First-principles data

θ-alumina in C2/m, #12, Vac(O)-Vac(O) pair, charge +1, spin 1/2, on the O site with 3 Al at a mean 1.83 Å and the O site with 3 Al at a mean 1.79 Å, about C1 symmetry, nucleus: O with 4 Al at 1.84 to 1.99 Å, 4.19 Å from the atom with the most spin
functional: r²SCAN on HSE06 geometries
remark: this charge is never the stable one; in a test radical the isotropic part was over 25% off the all-electron value
¹⁷O hyperfine coupling (Axx + Ayy + Azz)/3: -31.5 MHz
¹⁷O dipolar hyperfine coupling T (A∥ = a_iso + 2T): -3.97 MHz

monoclinic hafnium oxide, W(Hf)-Si(Hf) pair, charge 0, spin 1, about C1 symmetry, nucleus: O with 1 W at 2.05 Å and 2 Hf at 2.07 to 2.13 Å, 2.05 Å from the atom with the most spin
functional: HSE06
¹⁷O hyperfine coupling (Axx + Ayy + Azz)/3: 2.40 MHz
¹⁷O dipolar hyperfine coupling T (A∥ = a_iso + 2T): 2.20 MHz
¹⁷O quadrupole coupling constant: -2.89 MHz
nuclear quadrupole coupling asymmetry η: 0.49
spin-up minus spin-down electron count in the atom's Voronoi cell: 0.058 electrons
PAW-sphere s spin population of the atom: -0.001 electrons

alpha-quartz silica, Zr(Si)-S(O) pair, charge -1, spin 1/2, about C1 symmetry, nucleus: O with 2 Si at 1.60 to 1.63 Å, 3.64 Å from the atom with the most spin
functional: PBEsol on HSE06 geometries
¹⁷O hyperfine coupling (Axx + Ayy + Azz)/3: -41.4 MHz
¹⁷O dipolar hyperfine coupling T (A∥ = a_iso + 2T): -1.21 MHz
¹⁷O quadrupole coupling constant: -4.91 MHz
spin-up minus spin-down electron count in the atom's Voronoi cell: 0.043 electrons

monoclinic zirconia, H(i)-Nb(Zr) pair, charge +1, spin 1/2, about C1 symmetry, nucleus: O with 1 Nb at 2.15 Å and 3 Zr at 2.17 to 2.28 Å, 2.15 Å from the atom with the most spin
functional: PBEsol on HSE06 geometries
¹⁷O hyperfine coupling (Axx + Ayy + Azz)/3: -0.40 MHz
¹⁷O dipolar hyperfine coupling T (A∥ = a_iso + 2T): -3.06 MHz
¹⁷O quadrupole coupling constant: 1.08 MHz
spin-up minus spin-down electron count in the atom's Voronoi cell: 0.024 electrons

monoclinic gallium oxide, S(O)-In(Ga) pair, charge +1, spin 1/2, on the O site with 3 Ga at a mean 1.91 Å and the Ga site with 6 O at a mean 2.00 Å, about C1 symmetry, nucleus: O with 3 Ga at 1.89 to 2.09 Å, 2.39 Å from the atom with the most spin
functional: PBEsol on HSE06 geometries
remark: this charge is never the stable one
¹⁷O hyperfine coupling (Axx + Ayy + Azz)/3: -72.2 MHz
¹⁷O dipolar hyperfine coupling T (A∥ = a_iso + 2T): -49.3 MHz
spin-up minus spin-down electron count in the atom's Voronoi cell: 0.315 electrons

HfSiO4 in I41/amd, N on O's site next to Si on Hf's site, charge -2, spin 1/2, about C1 symmetry, nucleus: O with 2 Si at 1.65 to 1.79 Å and 1 Hf at 2.22 Å, 1.79 Å from the atom with the most spin
functional: PBEsol on HSE06 geometries
¹⁷O hyperfine coupling (Axx + Ayy + Azz)/3: -17.5 MHz
¹⁷O dipolar hyperfine coupling T (A∥ = a_iso + 2T): -6.09 MHz
¹⁷O quadrupole coupling constant: 3.71 MHz
spin-up minus spin-down electron count in the atom's Voronoi cell: 0.036 electrons

cubic yttrium oxide, F(O)-F(O) pair, charge -1, spin 1/2, about C1 symmetry, nucleus: O with 4 Y at 2.22 to 2.28 Å, 3.97 Å from the atom with the most spin
functional: DD-PBE0 on HSE06 geometries
¹⁷O hyperfine coupling (Axx + Ayy + Azz)/3: -14.8 MHz
¹⁷O dipolar hyperfine coupling T (A∥ = a_iso + 2T): -3.57 MHz
spin-up minus spin-down electron count in the atom's Voronoi cell: 0.066 electrons

wurtzite zinc oxide in P63mc, #186, point defect Pd(Zn), charge -1, spin 1/2, about Cs symmetry, nucleus: O with 3 Zn at 1.90 to 1.95 Å and 1 Pd at 2.11 Å, 2.11 Å from the atom with the most spin, mean of 2 alike
functional: HSE06
¹⁷O hyperfine coupling (Axx + Ayy + Azz)/3: -9.40 MHz
¹⁷O dipolar hyperfine coupling T (A∥ = a_iso + 2T): -9.17 MHz
¹⁷O quadrupole coupling constant: 1.21 MHz
nuclear quadrupole coupling asymmetry η: 0.45
spin-up minus spin-down electron count in the atom's Voronoi cell: 0.047 electrons
PAW-sphere s spin population of the atom: 0.001 electrons

ordered Hf0.5Zr0.5O2 in Pc, #7, point defect Y(Zr), polar orthorhombic phase, Hf and Zr in alternate (001) planes, charge +1, spin 1, about C1 symmetry, nucleus: O with 2 Hf at 2.08 to 2.13 Å, 1 Zr at 2.20 Å and 1 Y at 3.04 Å, 4.61 Å from the atom with the most spin
functional: DD-PBE0 on HSE06 geometries
remark: a lower, rearranged state exists
¹⁷O hyperfine coupling (Axx + Ayy + Azz)/3: -3.65 MHz
¹⁷O dipolar hyperfine coupling T (A∥ = a_iso + 2T): -4.29 MHz
¹⁷O quadrupole coupling constant: 0.78 MHz
spin-up minus spin-down electron count in the atom's Voronoi cell: 0.049 electrons

tetragonal strontium titanate, point defect Mn(Ti), charge -2, spin 5/2, about Ci symmetry, nucleus: O with 1 Ti at 1.81 Å, 1 Mn at 2.08 Å and 4 Sr at 2.66 to 2.85 Å, 2.08 Å from the atom with the most spin, mean of 6 alike
functional: DD-PBE0 on HSE06 geometries
remark: some of the distortion may be the host's own
¹⁷O hyperfine coupling (Axx + Ayy + Azz)/3: -9.94 MHz
¹⁷O dipolar hyperfine coupling T (A∥ = a_iso + 2T): -1.00 MHz
spin-up minus spin-down electron count in the atom's Voronoi cell: 0.045 electrons

rutile GeO2 in P42/mnm, Hg on Ge's site, charge -1, spin 1/2, about D2h symmetry, nucleus: O with 2 Ge at 1.83 to 1.85 Å and 1 Hg at 2.09 Å, 2.09 Å from the atom with the most spin, mean of 4 alike
functional: PBEsol on HSE06 geometries
¹⁷O hyperfine coupling (Axx + Ayy + Azz)/3: -46.3 MHz
¹⁷O dipolar hyperfine coupling T (A∥ = a_iso + 2T): -25.4 MHz
¹⁷O quadrupole coupling constant: 8.42 MHz
spin-up minus spin-down electron count in the atom's Voronoi cell: 0.152 electrons

hexagonal lanthanum oxide, Ge(La)-F(O) pair, charge +1, spin 1/2, on the O site with 6 La at a mean 2.73 Å, about Cs symmetry, nucleus: O with 1 Ge at 1.93 Å and 3 La at 2.50 to 2.58 Å, 1.93 Å from the atom with the most spin, mean of 2 alike
functional: PBEsol on HSE06 geometries
remark: this charge is never the stable one
¹⁷O hyperfine coupling (Axx + Ayy + Azz)/3: -93.6 MHz
¹⁷O dipolar hyperfine coupling T (A∥ = a_iso + 2T): -18.5 MHz
¹⁷O quadrupole coupling constant: -4.47 MHz
spin-up minus spin-down electron count in the atom's Voronoi cell: 0.138 electrons

rutile TiO2 in P42/mnm, Hg on Ti's site, charge -1, spin 1/2, about Ci symmetry, nucleus: O with 2 Ti at 1.83 to 1.86 Å and 1 Hg at 2.31 Å, 2.31 Å from the atom with the most spin, mean of 2 alike
functional: DD-PBE0 on HSE06 geometries
remark: this charge is never the stable one
¹⁷O hyperfine coupling (Axx + Ayy + Azz)/3: -0.70 MHz
¹⁷O dipolar hyperfine coupling T (A∥ = a_iso + 2T): -5.23 MHz
¹⁷O quadrupole coupling constant: -2.00 MHz
spin-up minus spin-down electron count in the atom's Voronoi cell: 0.029 electrons